ordered CaS0.8Se0.2 in C2/m, No. 12, (0 1 0) face, 8.0-Å-thick slab
functional: DFT-HSE06
calculated energy band gap: 3.21 eV

K1 O4 Ru1 in I41/a, No. 88
functional: DFT-HSE06
net spin moment: 0.17 Bohr magnetons per atom

Cs2GeBr5I in I4mm
functional: PET-OMat-S (machine-learned potential)
bulk modulus B: 8 GPa

Ag1 Au3 Sn3 in R-3, No. 148, Cd on the Ag site (Cd(Ag)), 1 out of 4
functional: DFT-PBEsol
substitution energy E_sub: -0.07 eV

Al1 N1 Zr6 in R-3, No. 148
functional: DFT-PBEsol
near-Fermi-level density of states (DOS, window half-width ≈ 0.2 eV): 0.954 states/eV per atom

K1 Ni2 Se1 Te1 in Cmcm, No. 63
functional: HISS
near-Fermi-level density of states (DOS, window half-width ≈ 0.4 eV): 0.286 states/eV per atom

Er1 Li1 S2 in R-3m, No. 166
functional: DFT-PBEsol
atomic volume: 19.2 A^3/atom

Ba2 Cu1 Pt1 in R3m, No. 160
functional: r2SCAN+SOC
remark: doubtful: it includes the strain energy of another functional's geometry
ΔHf: -0.47 eV/atom